## amorphous oxide of Ga and Zn in the atomic ratio 1:1, O atom (bonded to 1 Ga and 2 Zn; 2.82 Å from the defect) at an O vacancy holding two H (charge 0; as two H on metals; the missing O was bonded to 2 Ga and 1 Zn; nearest metals Ga at 1.8 Å, Zn at 2.0 Å, Zn at 3.0 Å, Zn at 3.1 Å and Ga at 3.2 Å)
r²SCAN results
remark: such values missed their lab check; a learned potential made the glass; includes a lasting rearrangement of the glass
¹⁷O QCC (C_Q): 4.11 MHz
EFG asymmetry parameter η: 0.60

## amorphous oxide of In and Ga in the atomic ratio 1:5, O atom (bonded to 1 In and 2 Ga at 1.80 to 2.07 Å), quenched sample no. 8, free of defects
r²SCAN results
remark: such values missed their lab check; a learned potential made the glass
¹⁷O QCC (C_Q): 4.97 MHz
EFG asymmetry parameter η: 0.36

## amorphous indium gallium zinc oxide with an atomic ratio of In:Ga:Zn = 1:2:1, O atom (bonded to 1 In and 2 Ga; 3.57 Å from the defect) at an O vacancy holding one H (charge -1; as H on metal; the missing O was bonded to 1 In, 1 Ga and 1 Zn; nearest metals In at 1.6 Å, Zn at 1.9 Å, Ga at 2.1 Å, Ga at 3.1 Å and Ga at 3.3 Å)
r²SCAN results
remark: such values missed their lab check; a learned potential made the glass; it may ionize in a larger cell; metals trap two of the electrons, and in HSE06 such forms are almost never as stable as charge +1; includes a lasting rearrangement of the glass
¹⁷O QCC (C_Q): 4.95 MHz
EFG asymmetry parameter η: 0.10

## amorphous oxide of Ga and Zn in the atomic ratio 2:1, O atom (bonded to 2 Ga and 1 Zn; 3.00 Å from the defect) at an O vacancy with one H 4.1 Å away (charge -1; as H on metal; the missing O was bonded to 2 Ga and 1 Zn; the metals nearest to the vacant site are Zn at 1.3 Å, Ga at 1.4 Å, Ga at 2.5 Å, Ga at 3.3 Å and Ga at 3.7 Å)
r²SCAN results
remark: such values missed their lab check; a learned potential made the glass; metals trap two of the electrons; includes a lasting rearrangement of the glass
¹⁷O QCC (C_Q): 4.93 MHz
EFG asymmetry parameter η: 0.77